bis(1-dimethylamino-2-methyl-2-propoxo)nickel adsorbed on α-cristobalite SiO2(101) with 4.9 single silanols per nm², coverage 0.61 per nm², intact by r2SCAN+rVV10 -> deformation energy of the substrate 0.61 eV, adsorbate preparation energy 0.17 eV, adsorbate-slab interaction energy, excluding deformation energies -2.59 eV, non-local van der Waals contribution to the adsorption energy -0.64 eV